DFT results

crystal; space group; theory; remark; highest optical phonon frequency at Γ [cm-1]
PtMg₄Si₂; R-3m, no. 166; GGA-PBEsol; without LO-TO splitting; 369
Au₅Pd₄; I4/mmm, no. 139; GGA-PBEsol; without LO-TO splitting; 177
Pd₂LaGeSb; P4/nmm, no. 129; PET-OMat-S (machine-learned potential); without LO-TO splitting; 212
Ru₃MoV₂; P4/mmm, no. 123; GGA-PBEsol; without LO-TO splitting; 272
PtCo₂Fe₃; P-3m1, no. 164; r²SCAN; without LO-TO splitting; 271
Pt5NiGeSi2; I-4m2; PET-OMat-S (machine-learned potential); without LO-TO splitting; 380
AlFeCr₂; F-43m, no. 216; GGA-PBEsol; "doubtful; without LO-TO splitting"; 396
Ga₆CrLa₂; Fm-3m, no. 225; GGA-PBEsol; "not the ground state; without LO-TO splitting"; 251
Mg2Pd5Al; Pbam; PET-OMat-S (machine-learned potential); without LO-TO splitting; 309
Sn₃InAu₆; Cmc2₁, no. 36; PET-OMat-S (machine-learned potential); without LO-TO splitting; 143
Ba₂CN₂I₂; C2/m, no. 12; PET-OMAD-S (machine-learned potential); without LO-TO splitting; 1941
NiRh₃B₂; C2/m, no. 12; GGA-PBEsol; without LO-TO splitting; 630
CuBSSe; Cc, no. 9; GGA-PBEsol; without LO-TO splitting; 639
ZrSe₅; Cmcm, no. 63; PET-OMAD-S+D3(BJ) (machine-learned potential); without LO-TO splitting; 301
In₂PdPtBa; P4/nmm, no. 129; PET-MAD-S 1.6 (machine-learned potential); without LO-TO splitting; 162
HgCu₂SiSeTe₃; Cm, no. 8; PET-OMat-S (machine-learned potential); without LO-TO splitting; 352